Calculated properties

Formula & Symmetry & System & Functional & Remark & Result \\
\hline
4H-CSi & P6$_3$mc & (N$_\text{i}$ + H$_\text{i}$) complex, net spin moment: 1 μB for charge +1, 0 μB for charge 0 & DD-r2SCAN & such values missed their lab check & full width at half maximum of the emission band at 0 K for electron capture at charge +1 0.51 eV \\
monoclinic O$_2$Zr & - & Cr$_\text{Zr}$, net spin moment: 3 μB for charge -1, 4 μB for charge -2 & HISS & one vibration describes it poorly; the host also self-traps holes; such values missed their lab check & FWHM at 0 K of the luminescence from hole capture by a centre of charge -2 0.46 eV \\
alpha-Ge & - & Ir$_\text{Ge}$, net spin moment: 0 μB for charge +1, 1 μB for charge 0 & DD-r2SCAN & such values missed their lab check & full width at half maximum of the emission band at 0 K for electron capture at charge +1 0.02 eV; FWHM at 0 K of the luminescence from hole capture by a centre of charge 0 0.07 eV \\
beta-Ga$_2$O$_3$ & C2/m & Ga-site Tc, 4-coordinate Ga site, mean Ga–O bond length 1.84 Å, spin-only moments 1 μB (charge +3) and 2 μB (charge +2), charge +2 in a higher-lying local minimum & HISS & such values missed their lab check & full width at half maximum of the emission band at 0 K for electron capture at charge +3 0.59 eV \\